DFT results

amorphous indium zinc oxide with an atomic In:Zn ratio of 1:2, Zn atom (bonded to 4 O; 2.52 Å from the defect) at interstitial H (charge -1; as a hydroxyl; nearest metals Zn at 2.3 Å, Zn at 2.5 Å, In at 2.6 Å, In at 2.6 Å and In at 2.8 Å)
functional: LAK on r2SCAN geometries
remark: such values missed their lab check; a learned potential made the glass; it may ionize in a larger cell; metals trap two of the electrons, and in HSE06 such forms are almost never as stable as charge +1; includes a lasting rearrangement of the glass
⁶⁷Zn quadrupole coupling C_Q (eQV_zz/h): -19.3 MHz

amorphous In-Ga-Zn-O (In:Ga:Zn = 1:1:4), Zn atom (bonded to 4 O; 3.78 Å from the defect) at an O vacancy holding two H (charge 0; as two H on metals; the missing O was bonded to 1 In, 1 Ga and 2 Zn; nearest metals Ga at 1.8 Å, Zn at 2.1 Å, In at 2.4 Å, Zn at 2.6 Å and Ga at 3.3 Å)
functional: LAK on r2SCAN geometries
remark: such values missed their lab check; a learned potential made the glass
⁶⁷Zn quadrupole coupling C_Q (eQV_zz/h): 16.0 MHz

amorphous In-Ga-Zn oxide (In:Ga:Zn = 5:1:3), Zn atom (bonded to 4 O at 1.94 to 2.04 Å), defect-free, quenched sample 6
functional: HSE06 on r2SCAN geometries
remark: such values missed their lab check; a learned potential made the glass
⁶⁷Zn quadrupole coupling C_Q (eQV_zz/h): 18.8 MHz

amorphous indium zinc oxide with an atomic In:Zn ratio of 1:1, Zn atom (bonded to 4 O; 3.18 Å from the defect) at an O vacancy (charge +2; the missing O was bonded to 4 In; nearest metals In at 2.2 Å, In at 2.3 Å, In at 2.4 Å, In at 2.8 Å and Zn at 3.2 Å)
functional: HSE06 on r2SCAN geometries
remark: such values missed their lab check; a learned potential made the glass
⁶⁷Zn quadrupole coupling C_Q (eQV_zz/h): 33.9 MHz

amorphous In-Ga-Zn-O (In:Ga:Zn = 2:3:1), Zn atom (bonded to 5 O; 2.48 Å from the defect) at interstitial H (charge -1; as a hydroxyl; nearest metals Ga at 2.3 Å, Zn at 2.5 Å, In at 2.6 Å, Ga at 3.1 Å and In at 3.1 Å)
functional: DFT-r2SCAN
remark: such values missed their lab check; a learned potential made the glass; metals trap two of the electrons, and in HSE06 such forms are almost never as stable as charge +1; includes a lasting rearrangement of the glass
⁶⁷Zn quadrupole coupling C_Q (eQV_zz/h): 30.6 MHz
EFG asymmetry parameter η: 0.17

amorphous gallium zinc oxide with an atomic Ga:Zn ratio of 1:2, Zn atom (bonded to 4 O; to 5 O without the defect; 2.26 Å from the defect) at an O vacancy (charge 0; the missing O was bonded to 1 Ga and 3 Zn; nearest metals Ga at 1.4 Å, Zn at 1.6 Å, Zn at 2.2 Å, Zn at 2.3 Å and Zn at 3.2 Å)
functional: DFT-r2SCAN
remark: such values missed their lab check; a learned potential made the glass
⁶⁷Zn quadrupole coupling C_Q (eQV_zz/h): 15.4 MHz
EFG asymmetry parameter η: 0.59

amorphous gallium zinc oxide with an atomic Ga:Zn ratio of 1:1, Zn atom (bonded to 3 O; to 4 O without the defect; 1.79 Å from the defect) at an O vacancy (charge 0; the missing O was bonded to 1 Ga and 2 Zn; nearest metals Ga at 1.5 Å, Zn at 1.6 Å, Zn at 1.8 Å, Zn at 2.9 Å and Zn at 3.8 Å)
functional: HSE06 on r2SCAN geometries
remark: such values missed their lab check; a learned potential made the glass
⁶⁷Zn quadrupole coupling C_Q (eQV_zz/h): -25.1 MHz

amorphous indium zinc oxide with an atomic In:Zn ratio of 1:5, Zn atom (neighbours O at 1.96, 1.97 and 1.97 Å; H at 1.63 Å; nearest metal Zn at 2.86 Å; 1.63 Å from the defect) at interstitial H (charge -1; as H on metal; nearest metals Zn at 1.6 Å, In at 1.9 Å, Zn at 2.2 Å, Zn at 3.1 Å and In at 3.2 Å)
functional: HSE06 on r2SCAN geometries
remark: such values missed their lab check; a learned potential made the glass; usually not the lowest form at this charge; includes a lasting rearrangement of the glass
⁶⁷Zn quadrupole coupling C_Q (eQV_zz/h): 15.8 MHz
EFG asymmetry parameter η: 0.84

amorphous In-Ga-Zn-O (In:Ga:Zn = 1:3:2), Zn atom (bonded to 4 O; 3.99 Å from the defect) at an O vacancy (charge 0; the missing O was bonded to 1 In, 1 Ga and 2 Zn; nearest metals In at 1.5 Å, Zn at 1.8 Å, Ga at 2.0 Å, Zn at 2.5 Å and Ga at 3.6 Å)
functional: DFT-r2SCAN
remark: such values missed their lab check; a learned potential made the glass
⁶⁷Zn quadrupole coupling C_Q (eQV_zz/h): 25.8 MHz
EFG asymmetry parameter η: 0.46

amorphous In-Ga-Zn oxide (In:Ga:Zn = 1:2:1), Zn atom (bonded to 4 O; 3.69 Å from the defect) at interstitial H (charge -1; as H on metal; nearest metals Ga at 1.6 Å, Ga at 2.7 Å, Ga at 2.9 Å, Zn at 3.2 Å and Zn at 3.4 Å)
functional: DFT-r2SCAN
remark: such values missed their lab check; a learned potential made the glass; usually not the lowest form at this charge
⁶⁷Zn quadrupole coupling C_Q (eQV_zz/h): 11.9 MHz
EFG asymmetry parameter η: 0.78

amorphous In-Ga-Zn-O (In:Ga:Zn = 1:3:6), Zn atom (with a share of the trapped electrons; neighbours O at 2.01, 2.04 and 2.08 Å; nearest metal Zn at 2.66 Å; 1.73 Å from the defect) at an O vacancy (charge 0; the missing O was bonded to 1 Ga and 3 Zn; nearest metals Zn at 1.7 Å, Zn at 1.7 Å, Zn at 1.9 Å, Ga at 2.1 Å and Ga at 3.3 Å)
functional: DFT-r2SCAN
remark: such values missed their lab check; a learned potential made the glass
⁶⁷Zn quadrupole coupling C_Q (eQV_zz/h): 11.8 MHz
EFG asymmetry parameter η: 0.30

amorphous InGaZnO4 of low density (5.53 g/cm³), Zn atom (bonded to 4 O; to 5 O without the defect; 2.76 Å from the defect) at interstitial H (charge +1; as a hydroxyl; nearest metals Zn at 2.4 Å, Ga at 2.7 Å, Zn at 2.8 Å, Ga at 2.8 Å and Zn at 2.9 Å)
functional: DFT-r2SCAN
remark: such values missed their lab check; a learned potential made the glass
⁶⁷Zn quadrupole coupling C_Q (eQV_zz/h): 29.9 MHz
EFG asymmetry parameter η: 0.58

amorphous gallium zinc oxide with an atomic Ga:Zn ratio of 2:1, Zn atom (bonded to 4 O; 3.36 Å from the defect) at an O vacancy (charge 0; the missing O was bonded to 3 Ga; nearest metals Ga at 1.4 Å, Ga at 2.2 Å, Ga at 2.8 Å, Zn at 3.3 Å and Ga at 3.3 Å)
functional: DFT-r2SCAN
remark: such values missed their lab check; a learned potential made the glass
⁶⁷Zn quadrupole coupling C_Q (eQV_zz/h): 20.5 MHz
EFG asymmetry parameter η: 0.57

amorphous In-Ga-Zn-O (In:Ga:Zn = 3:1:1), Zn atom (bonded to 4 O at 1.82 to 2.00 Å), defect-free quenched configuration #6
functional: HSE06 on r2SCAN geometries
remark: such values missed their lab check; a learned potential made the glass
⁶⁷Zn quadrupole coupling C_Q (eQV_zz/h): -27.6 MHz

amorphous In-Ga-Zn-O (In:Ga:Zn = 2:1:3), Zn atom (bonded to 4 O; 3.80 Å from the defect) at an O vacancy (charge 0; the missing O was bonded to 3 In; nearest metals In at 1.9 Å, In at 2.0 Å, In at 2.6 Å, Ga at 2.7 Å and Ga at 3.2 Å)
functional: DFT-r2SCAN
remark: such values missed their lab check; a learned potential made the glass; the sign means little, as η is near 1
⁶⁷Zn quadrupole coupling C_Q (eQV_zz/h): -15.6 MHz
EFG asymmetry parameter η: 0.97

amorphous In-Ga-Zn-O (In:Ga:Zn = 3:2:1), Zn atom (bonded to 4 O and 1 H; to 5 O without the defect; 1.76 Å from the defect) at an O vacancy with one H 2.9 Å away (charge -1; as H on metal; the missing O was bonded to 1 In, 1 Ga and 2 Zn; the metals nearest to the vacant site are Ga at 1.7 Å, In at 1.9 Å, Zn at 2.2 Å, Zn at 2.3 Å and In at 3.6 Å)
functional: HSE06 on r2SCAN geometries
remark: such values missed their lab check; a learned potential made the glass; it may ionize in a larger cell; metals trap two of the electrons, and in HSE06 such forms are almost never as stable as charge +1
⁶⁷Zn quadrupole coupling C_Q (eQV_zz/h): 12.6 MHz

amorphous gallium zinc oxide with an atomic Ga:Zn ratio of 1:5, Zn atom (bonded to 4 O; 3.23 Å from the defect) at interstitial H (charge +1; as a hydroxyl; nearest metals Zn at 2.5 Å, Zn at 2.5 Å, Zn at 2.6 Å, Zn at 2.8 Å and Zn at 2.9 Å)
functional: HSE06 on r2SCAN geometries
remark: such values missed their lab check; a learned potential made the glass; includes a lasting rearrangement of the glass
⁶⁷Zn quadrupole coupling C_Q (eQV_zz/h): -15.1 MHz

amorphous In-Ga-Zn-O (In:Ga:Zn = 5:1:6), Zn atom (bonded to 4 O at 1.93 to 2.03 Å), defect-free quenched configuration #5
functional: HSE06 on r2SCAN geometries
remark: such values missed their lab check; a learned potential made the glass
⁶⁷Zn quadrupole coupling C_Q (eQV_zz/h): 20.7 MHz

amorphous In-Ga-Zn oxide (In:Ga:Zn = 2:1:1), Zn atom (bonded to 4 O; to 5 O without the defect; 3.64 Å from the defect) at an O vacancy holding one H (charge -1; as H on metal; the missing O was bonded to 1 In, 1 Ga and 1 Zn; nearest metals Zn at 1.5 Å, Ga at 1.8 Å, In at 2.0 Å, Ga at 2.7 Å and Zn at 3.5 Å)
functional: HSE06 on r2SCAN geometries
remark: such values missed their lab check; a learned potential made the glass; the structure isn't a minimum in HSE06; it may ionize in a larger cell; metals trap two of the electrons, and in HSE06 such forms are almost never as stable as charge +1
⁶⁷Zn quadrupole coupling C_Q (eQV_zz/h): -26.0 MHz

amorphous In-Zn oxide (In:Zn = 1:3), Zn atom (bonded to 4 O; 3.45 Å from the defect) at interstitial H (charge -1; as a hydroxyl; nearest metals Zn at 2.3 Å, Zn at 2.4 Å, Zn at 2.5 Å, Zn at 2.5 Å and Zn at 2.5 Å)
functional: LAK on r2SCAN geometries
remark: such values missed their lab check; a learned potential made the glass; it may ionize in a larger cell; metals trap two of the electrons, and in HSE06 such forms are almost never as stable as charge +1
⁶⁷Zn quadrupole coupling C_Q (eQV_zz/h): 17.9 MHz

amorphous In-Ga-Zn-O (In:Ga:Zn = 1:1:2), Zn atom (bonded to 4 O; 3.53 Å from the defect) at an O vacancy (charge +2; the missing O was bonded to 2 In and 1 Ga; nearest metals In at 2.3 Å, In at 2.3 Å, Ga at 3.2 Å, Ga at 3.3 Å and Ga at 3.3 Å)
functional: DFT-r2SCAN
remark: such values missed their lab check; a learned potential made the glass; includes a lasting rearrangement of the glass
⁶⁷Zn quadrupole coupling C_Q (eQV_zz/h): 27.5 MHz
EFG asymmetry parameter η: 0.47

amorphous indium zinc oxide with an atomic In:Zn ratio of 2:1, Zn atom (bonded to 4 O; 2.43 Å from the defect) at an O vacancy holding two H (charge +2; as one H on metal and a hydroxyl; the missing O was bonded to 4 In; nearest metals In at 2.1 Å, In at 2.3 Å, In at 2.3 Å, In at 2.7 Å and Zn at 3.7 Å)
functional: DFT-r2SCAN
remark: such values missed their lab check; a learned potential made the glass
⁶⁷Zn quadrupole coupling C_Q (eQV_zz/h): -17.2 MHz
EFG asymmetry parameter η: 0.18

amorphous In-Ga-Zn-O (In:Ga:Zn = 4:2:3), Zn atom (bonded to 4 O; to 5 O without the defect; 1.92 Å from the defect) at an O vacancy (charge 0; the missing O was bonded to 1 In, 1 Ga and 1 Zn; nearest metals Ga at 1.7 Å, Zn at 1.9 Å, In at 2.4 Å, Zn at 3.0 Å and Zn at 3.5 Å)
functional: DFT-r2SCAN
remark: such values missed their lab check; a learned potential made the glass
⁶⁷Zn quadrupole coupling C_Q (eQV_zz/h): 15.4 MHz
EFG asymmetry parameter η: 0.51